First-principles data

HSE06 gives hexagonal AlBiTeO<sub>6</sub> in P6<sub>3</sub>22 a computed E<sub>g</sub> of 4.17 eV.